Simulation summary

| compound | system | functional | remark | stable charge with the Fermi level at the VBM of amorphous In2O3 [e] |
|---|---|---|---|---|
| an O vacancy with added N near the interface of amorphous HfO2 on amorphous In2O3 | 1.3 Å into the amorphous In2O3 from interface 1 | HISS | one site in one model; shallow levels aren't counted; the passivant doesn't stay bonded at the defect; the defect moves or rebonds away from this site; includes a wider rearrangement of the stack; a more oxidized form may be more stable | 5 |